Crystal; Functional; Remark; Result
the reaction CH3F* → CH3* + F* on Si-terminated IrSi(011) (axes b < a < c); RPBE//rev-vdW-DF2; a structure isn't fully relaxed; "activation energy from the adsorbed reactant 0.53 eV; transition-state energy referenced to the vapour-phase reactant 0.62 eV"
surface reaction CH₂CHC_ads → CHCHC_ads + H_ads on single-crystal Ru(101̄1); optB88-vdW//rev-vdW-DF2; the same calculation in rev-vdW-DF2 missed its lab check; activation energy from the adsorbed reactant 0.37 eV
reaction AlCpI* → Al(Cp)* + I* on Al-terminated Al3Ti(110); rev-vdW-DF2; "this method missed its lab check; only an estimate, as no saddle converged"; activation energy from the adsorbed reactant 0.29 eV
dissociation of adsorbed Al(CH₃)₂Cl₂ into Al(CH₃)₂Cl* and Cl* on Al-terminated θ-CuAl₂(001); rev-vdW-DF2; this method missed its lab check; activation energy from the adsorbed reactant 0.16 eV